DFT results

HSE06, as a correction to r2SCAN+rVV10 predicts that a (010) slab of Ge3Se5F2 in C222_1 has a HSE06 ionization potential of the most stable surface of 7.82 eV and a depth of the HSE06 conduction band minimum below the vacuum level of 5.22 eV.

HSE06, with the vacuum from r2SCAN gives a (11-20) slab of Bi3(TeO6)(BO3) in P6_3 a HSE06 ionization potential of the most stable surface of 6.78 eV and a depth of the HSE06 conduction band minimum below the vacuum level of 2.76 eV.

HSE06, as a correction to r2SCAN+rVV10 predicts that a (010) slab of Li2ZnSnS4 in Pmn2_1 has a HSE06 ionization potential of the most stable surface of 6.41 eV and a depth of the HSE06 conduction band minimum below the vacuum level of 3.39 eV.

HSE06, as a correction to r2SCAN+rVV10 predicts that a (001) slab of HgAl2SiSe4S2 in P-4 has a HSE06 ionization potential of the most stable surface of 6.71 eV and a depth of the HSE06 conduction band minimum below the vacuum level of 4.49 eV.

HSE06, as a correction to r2SCAN gives a (001) slab of Ba4Sr3O2(O2)5 in I4/mmm (remark: from the mean of two faces 0.3 eV apart; the crystal distorts in a learned potential) a HSE06 ionization potential of the most stable surface of 5.31 eV and a depth of the HSE06 conduction band minimum below the vacuum level of 1.61 eV.

HSE06, as a correction to r2SCAN+rVV10 gives a (010) slab of Hf(CN2)2 in Pbcn a HSE06 ionization potential of the most stable surface of 7.53 eV and a depth of the HSE06 conduction band minimum below the vacuum level of 3.40 eV.

HSE06, with the vacuum from r2SCAN predicts that the (21-30) surface of La3WO6(BO3) in P63 has a HSE06 ionization potential of the most stable surface of 7.33 eV and a depth of the HSE06 conduction band minimum below the vacuum level of 2.47 eV.